First-principles data

A freestanding NW (wire axis ∥ [100], D = 1.15 nm) of Al3Zr (space group I4/mmm) (Strukturbericht D0₂₃, 24 atoms per translational repeat, stoichiometry Al18Zr6) was studied in DFT-r2SCAN, where its proportion of bulk bonds up to 3.4 Å long missing from the unrelaxed as-cut structure equals 26 % and its undercoordinated atom fraction (as cut, before relaxation) equals 75 %.
Within DFT-r2SCAN, a freestanding NW (wire axis ∥ [0001], D = 1.25 nm) of Re (space group P63/mmc) (37-atom repeat unit) is found to have a proportion of bulk bonds up to 3.29 Å long missing from the unrelaxed as-cut structure of 20 % and an undercoordinated atom fraction (as cut, before relaxation) of 65 %.